| Compound | Symmetry | System | Functional | Remark | Result |
|---|---|---|---|---|---|
| the reaction Pt(CH2CHCH2)2* + O* → Pt(CH2CHCH2)* + CH2CH(CH2)O* on Pt(111) | - | - | optB88-vdW//rev-vdW-DF2 | the same calculation in rev-vdW-DF2 missed its lab check; a much lower path may exist; only an estimate, as no saddle converged | ΔE‡ from the separately adsorbed reactants 2.24 eV |
| zinc blende AlN with B on 4.17% of the cation sites and La on 4.17% of the cation sites | - | stress-free, one quasi-random Al44B2La2N48 cell | DFT-LDA | not checked against measurements | relative energy with respect to the wurtzite phase 49.1 meV per formula unit |
| ZnSnO3 glass | - | reaction Sn-O + H2 → Sn-H + H-O of one molecule with one Sn-O bond, single 1.96 Å bond chosen for low ETS, 5 O around the attacked Sn, 2 Zn and 1 Sn around the leaving O, whose other bonds make 104° and 124° with this one | PBE0-D3(BJ) on r2SCAN+rVV10 geometries | barely checked against measurements; a learned potential made the glass; probably about 0.2 eV too low, to judge by coupled cluster on molecules; the search is unsure in glasses with a metal; reducing the cations instead may be far more favourable; the attacked bond doesn't fully break; a higher saddle may lie on the way | reaction barrier measured from the molecule's most stable state beside the bond 0.57 eV |
| thermal ALD of Cu on Cu(111) from [CuCl]3, then Zn(C2H5)2 | - | doses: 10 Pa for 2 s then 100 Pa for 10 s, with 5 s purges | a mean-field microkinetic model on optB88-vdW//rev-vdW-DF2 (worse than guessing on published processes) | this model missed its lab check; growth may be false or begin too cold, as the functionals may put it too far downhill; self-limited growth | net number of Cu atoms deposited per unit area per cycle at 200 °C 11 atoms/nm²; net number of Cu atoms deposited per unit area per cycle at 300 °C 7.4 atoms/nm²; net number of Cu atoms deposited per unit area per cycle at 400 °C 7.6 atoms/nm² |
| gaseous SnMe3Br | - | name: bromotrimethyltin | binary-encounter-Bethe (BEB) theory on G0W0 levels//ωB97X-D3(BJ) | not checked against measurements | electron impact energy at maximum σ_ion 64 eV |
| Si(OH)3-GeH3 (SiGe cluster model) + HF + H3O⁺ at TS1 of aqueous Si-Ge bond cleavage | - | 3 further explicit waters, etchant at 1 mol/L, its parts already together, associative path; at this point: Si-F forms and 2 H transfers | B3LYP-D4/C-PCM | - | Si-Ge bond distance (bond to the leaving group) 2.379 angstrom; imaginary frequency magnitude 172 cm^-1; length of the partially formed Si-F bond 2.189 angstrom; angle between the forming bond and the leaving-group bond 80 ° |
| interstitial H in the HfSiO4/Si(001) interface region | - | 0.2 Å into amorphous HfSiO4 from interface 2 (lower Si(001)/HfSiO4 interface), bonded to 1 O at charge +1 and to 1 Si at charge -1 | hybrid DFT (HSE06) | one site in one model | spin-only total magnetic moment of the supercell, charge state -1 0.00 μ_B; shortest bond length of the H atom, to Si, charge state -1 1.480 angstrom; IAO partial charge on H (charge state -1) -0.13 e |
| hydroxylated α-cristobalite SiO2(101) (single silanols, 4.9 OH/nm²) | - | reaction O-Ti(C5H5)(NMe2)2* + H2O → O-Ti(C5H5)(NMe2)(OH)* + HNMe2 (co-reactant's ligand exchange; following O-H* + TiCp(NMe2)3 → O-Ti(C5H5)(NMe2)2* + HNMe2; the grafted Ti is bonded to one O of the surface), simulation box cross-sectional area: 1.63 nm2 | r2SCAN+rVV10 | not checked against measurements | ΔE_ads of the pre-reaction complex (negative when bound) -0.80 eV; reaction energy with reactants and products at infinite separation -0.56 eV; energy change on going from infinitely separated reactants to surface-bound products, before any desorb -0.55 eV; energy change on desorption of the product molecule (adsorbed → gas) -0.01 eV |
| GaAs | F-43m | Ge on Ga's site at the As core of the 90° Shockley partial, Burgers vector 1/6⟨112⟩, line along ⟨110⟩, glide plane (111), core structure: glide set, with the double-period reconstruction, one defect per 16.0 Å of line | HSE06 on r2SCAN geometries | not checked against measurements | most stable charge state at the dislocation core with the Fermi level at mid-gap -1 e; thermodynamically stable defect charge state in bulk, midgap Fermi level 1 e |
| orthorhombic (Pca2_1) Hf0.5Zr0.5O2(001) ferroelectric capacitor with Ti-terminated TiN(111) electrodes at zero bias | - | 8 cation planes thick, ordered alloy, rock-salt TiN strained to fit the film, abrupt single-domain model, polarization counted from cubic fluorite, with 1/2 F added for each outermost cation at its top interface, at the bottom electrode | TASK on r2SCAN+rVV10 geometries | the same calculation in r2SCAN+rVV10 missed its lab check; sensitive to spin; includes any change in the interface's bonding | ΔΦB for electrons (P away from electrode − P toward electrode) 0.69 eV |
| intermediate in the aqueous oxidation of the Si-Si bond of SiHF2-SiH3 (a cluster model of silicon) by H2O2 with HF | - | 3 further explicit waters, etchant at 1 mol/L, its parts already together, multistep oxidation; at this point: adduct | B3LYP-D4/C-PCM | - | Si-Si bond distance (bond to the leaving group) 2.353 angstrom; interatomic distance between Si and O in the new bond 1.900 angstrom; entering group–reaction centre–leaving group bond angle 91 ° |
| aluminium nitride | - | B_Al–Ge_Al pair, Cs geometry, charge q = -1 | PBEsol at r2SCAN's lattice | - | smallest bond length r(B–N) at the defect centre 1.394 angstrom |